DFT results

compound & symmetry & system & functional & result \\
\hline
tungsten diphosphide (WP₂) & Cmc2₁ & +2.25% shear strain between [100] and [010] & MACE-MPA-0 (machine-learned potential) & energy relative to the unstrained cell 2.546 meV/atom; shear stress 2.481 GPa \\
Mn2FeCo & Immm & +2.4% biaxial strain in the (001) plane, other dimensions held & MEAM (force field) & energy relative to the unstrained cell 16.01 meV/atom; mean in-plane stress, positive in tension 8.475 GPa \\
In₆P₅As & C222 & -2.4% biaxial strain in the (001) plane & GFN1-xTB (tight binding) & energy relative to the unstrained cell 7.282 meV/atom; mean in-plane stress, positive in tension -1.833 GPa \\
SiGeC₂ & P6̄m2 & -2.25% biaxial strain in the (10-10) plane & vdW-DF-C09 & energy relative to the unstrained cell 11.00 meV/atom; mean in-plane stress, positive in tension -5.521 GPa \\